W$_3$SiGe$_5$ in C2 by DFT-r2SCAN => formation energy 0.16 eV/atom
WMo$_2$Ge$_4$Si$_2$ in Fmm2 by N12 (remark: doubtful: it includes the strain energy of another functional's geometry) => formation energy -0.43 eV/atom
LiZn3Sc8Ni4 in I4/mmm by PET-OMat-S (machine-learned potential) => formation energy -0.39 eV/atom
VSnGe in P3$_2$12 by DFT-PBEsol => formation energy -0.05 eV/atom
RbTlO in C2/m by DFT-HSE06 => formation energy -0.89 eV/atom
FeCoPt$_3$Ni$_4$ in Cm by DFT-HSE06 => formation energy -0.37 eV/atom
SnPb2P2Se6 in P3 by MS2 (remark: doubtful: it includes the strain energy of another functional's geometry) => formation energy -0.24 eV/atom
La$_3$PdPt$_3$Ga$_4$ in Imm2 by DFT-PBEsol => formation energy -0.93 eV/atom
Li$_2$AlPt$_3$Pd$_6$ in C2/m by DFT-HSE06 => formation energy -0.50 eV/atom
HfAuAl in P$\bar{6}$m2 by DFT-PBEsol => formation energy -0.59 eV/atom
Zr$_2$ScFe$_2$Cu in I4mm by DFT (LDA) (remark: doubtful: it includes the strain energy of another functional's geometry) => formation energy -0.20 eV/atom
Ir$_2$AgPt$_3$Ni$_2$Al$_8$ in Amm2 by DFT-r2SCAN => formation energy -0.78 eV/atom
AgBC$_4$P$_4$ in P$\bar{4}$3m by DFT-HSE06 => formation energy 1.00 eV/atom
Ta$_3$WMo$_4$Ru$_4$Pt$_4$ in Immm by SevenNet-0 (machine-learned potential) => formation energy -0.41 eV/atom
Hf4Se in I-42d by BEEF-vdW (remark: doubtful: it includes the strain energy of another functional's geometry) => formation energy -0.37 eV/atom
Ru$_{12}$AlGa$_2$ in I4/m by PET-OMat-S (machine-learned potential) => formation energy -0.01 eV/atom
Mg$_5$Zn in P$\bar{6}$m2 by DFT-r2SCAN => formation energy 0.01 eV/atom
TaNiGa in I4mm by DFT-HSE06 (remark: doubtful: it includes the strain energy of another functional's geometry) => formation energy -0.32 eV/atom
SnS in P4/nmm by MACE-MPA-0 (machine-learned potential) => formation energy -0.40 eV/atom [expt.: SnS (Pnma): formation enthalpy = -101.8 kJ/mol, or -0.5275 eV/atom (298 K)]
Sc$_3$Hf$_2$ZrIr$_6$ in Cmmm by DFT (LDA) (remark: doubtful: it includes the strain energy of another functional's geometry) => formation energy -0.97 eV/atom
Sc3SiTe2 in C2/m by DFT-r2SCAN => formation energy -1.22 eV/atom
Rh$_2$NiZn$_3$ in P$\bar{3}$m1 by DFT-HSE06 (remark: doubtful: it includes the strain energy of another functional's geometry) => formation energy -0.47 eV/atom
BaSr$_2$CaSb$_2$O in I4mm by DFT-PBEsol => formation energy -1.61 eV/atom
In$_2$PAs in Pmc2$_1$ by DFT-r2SCAN => formation energy -0.37 eV/atom
HfTa$_2$Si$_2$ in P4/mbm by MS2 (remark: doubtful: it includes the strain energy of another functional's geometry) => formation energy -0.57 eV/atom
CsRbCdNiF6 in F-43m by DFT-PBEsol (remark: not the ground state) => formation energy -2.28 eV/atom
Sc$_8$Si in I4/mmm by optB88-vdW (remark: doubtful: it includes the strain energy of another functional's geometry) => formation energy -0.12 eV/atom
NiS6F2 in P-1 by BEEF-vdW (remark: doubtful: it includes the strain energy of another functional's geometry) => formation energy -0.51 eV/atom
Cs$_3$Rb$_2$CuBi$_2$ in R$\bar{3}$m by DFT-HSE06 => formation energy -0.37 eV/atom
ZrTiSe$_2$Te$_2$ in Pm, atomically thin sheet, 1L nanosheet by DFT (LDA) (remark: doubtful: it includes the strain energy of another functional's geometry) => formation energy -0.96 eV/atom
Mg$_4$Pd$_6$SnPb in C2/m by SG4 => formation energy -0.62 eV/atom
C54-titanium disilicide by rMS-RPBEl (remark: doubtful: it includes the strain energy of another functional's geometry) => formation energy -0.53 eV/atom [expt.: formation enthalpy = -42.9 kcal/mol (orthorhombic)]